Simulation summary

formula, symmetry, measured, functional, result
monoclinic stannic oxide (SnO2), No. 15, "SnO2 (rutile, P42/mnm): electron mass = 0.24 m_e", GGA-PBE, electron effective mass 0.28 electron masses
trigonal MgCdSTe, No. 156, -, r²SCAN, calculated smallest direct gap 1.145 eV